Task: estimate the r2SCAN+rVV10 result for the reaction Al* + 3 F* + THF(g) → Al vacancy + AlF3(THF)(g) at a top Al atom (originally bonded to 5 F) on alpha-AlF₃ (01-12), 5-fold coordinated site (simulation cell with a 1.92 nm² cross-section parallel to the surface) (remark: not checked against measurements).
Answer: total reaction energy per atom removed 3.88 eV

Task: estimate the RPBE//r2SCAN+rVV10 result for the reaction Hf* + 4 Cl* + 3 HNMe2(g) → Hf vacancy + HfCl(NMe2)3(g) + 3 HCl(g) at a top Hf atom (originally bonded to 4 O and 3 Cl) on chlorinated (-111)-oriented slab of monoclinic HfO₂ with 9.2 × 10¹⁴ chlorine atoms per cm² (simulation cell with a 1.31 nm² cross-section parallel to the surface) (remark: r2SCAN+rVV10 missed its lab check on which materials etch; includes the strain of a crowded layer; may include a rearrangement of the surface).
Answer: total reaction energy per atom removed 0.50 eV

Q: What does HSE06-D3(BJ)//r2SCAN+rVV10 give for the reaction In* + 3 F* + 3 Zn(C2H5)2(g) → In vacancy + In(C2H5)3(g) + 3 ZnF(C2H5)(g) at a top In atom (originally bonded to 6 F) on InF₃ (01-12) (simulation cell with a 1.17 nm² cross-section parallel to the surface) (remark: r2SCAN+rVV10 missed its lab check on which materials etch)?
A: The total reaction energy per atom removed is 3.75 eV.

Task: estimate the r2SCAN+rVV10 result for the reaction Zr* + 4 F* + 4 Sn(acac)2(g) → Zr vacancy + Zr(acac)4(g) + 4 SnF(acac)(g) at a top Zr atom (originally bonded to 6 F) on β-ZrF4(100) (1.54 nm² cell) (remark: this method missed its lab check on which materials etch).
Answer: total reaction energy per atom removed 2.61 eV

Q: What does ωB97M-V//r2SCAN+rVV10 give for the etch reaction 1/2 In2O3(s) + 3 H(Me2amd)(g) → In(Me2amd)3(g) + 1.5 H2O(g) (Me2amd = N,N'-dimethylacetamidinate) of In₂O₃ bulk (Ia-3) (remark: only r2SCAN+rVV10 has a lab check's verdict)?
A: The total reaction energy per atom removed is 1.20 eV.

Task: estimate the RPBE//r2SCAN+rVV10 result for the reaction Ga* + 3 F* + Sn(acac)2(g) → Ga vacancy + GaF2(acac)(g) + SnF(acac)(g) at a top Ga atom (originally bonded to 5 F) on GaF3(01-12) at its fivefold site (2.01 nm² cell) (remark: r2SCAN+rVV10 missed its lab check on which materials etch).
Answer: total reaction energy per atom removed 0.98 eV

Task: estimate the RPBE//r2SCAN+rVV10 result for the reaction Al* + 3 F* + 2 SiCl4(g) → Al vacancy + AlFCl2(g) + 2 SiFCl3(g) at a top Al atom (originally bonded to 2 O and 2 F) on a-Al₂O₃ with 7.2 F/nm² (simulation cell with a 1.11 nm² cross-section parallel to the surface) (remark: r2SCAN+rVV10 missed its lab check on which materials etch; one patch of a glass that a learned potential made; the surface is metastable, as it has a lower form).
Answer: total reaction energy per atom removed 1.23 eV

Q: What does ωB97M-V//r2SCAN+rVV10 give for the reaction La* + 3 F* + 2 CO(g) → La vacancy + LaF3(CO)2(g) at a top La atom (originally bonded to 9 F) on LaF3(0001) (1.33 nm² cell) (remark: not checked against measurements)?
A: The total reaction energy per atom removed is 5.88 eV.